Calculations on K2LaPuS4 in P2/m, monoclinic with r²SCAN+rVV10 shifted to the HSE06 gap yield a calculated offset of the absorption onset above the band gap of 0.38 eV, a direct absorption edge (α = 10 μm⁻¹) of 3.51 eV, an α_direct at λ = 589 nm of 0.00 per μm and an ideal solar conversion efficiency of a 0.5 micron thick PV cell without phonon-assisted absorption of 9.7 %.